DFT results

When PbSiC2 (P3m1) is calculated with r2SCAN, the enthalpy of formation is 0.8 eV/atom.

We ran PBE on La2YSc3O9 (P4/mmm) and found that its enthalpy of formation is -3.2 eV/atom.

We ran PBE+U on Mg2CoO3F (Pnma) and found that its enthalpy of formation is -2.5 eV/atom.

We ran SevenNet-l3i5 (machine-learned potential) on Ca3TiCP2 (P-6m2) and found that its enthalpy of formation is -0.5 eV/atom.

We ran LDA on Cd3S2Se (I-4m2) and found that its enthalpy of formation is -0.6 eV/atom.

We ran PBEsol on A15 Nb3Ga and found that its enthalpy of formation is -0.2 eV/atom.

We ran SevenNet-l3i5 (machine-learned potential) on BaAlGaO3F2 (P-62c) and found that its enthalpy of formation is -2.9 eV/atom.

We ran RPBE on InAgO (C2/c) (remark: doubtful: it includes the strain energy of another functional's geometry) and found that its enthalpy of formation is -0.2 eV/atom.

We ran PBEsol on SnGe (P63/mmc) and found that its enthalpy of formation is 0.1 eV/atom.

When La3CrGeSi (Pnma) is calculated with PBE, the enthalpy of formation is -0.4 eV/atom.

When LaScIn2O6 (P-3m1) is calculated with MACE-MPA-0+D3(BJ) (machine-learned potential), the enthalpy of formation is -2.6 eV/atom.

When LiMg6AlO8 (P4/mmm) is calculated with PBE, the enthalpy of formation is -2.7 eV/atom.